Computed values

Task: estimate the HSE06 defect energies with mass action result for WS2 doped to 10^19.3 cm⁻³ with tantalum and grown at 900 °C with the anion chemical potential a fraction 0 of the way from the anion-poor to the anion-rich limit (remark: an upper limit).
Answer: log10 of the compensating charge per cm³ 12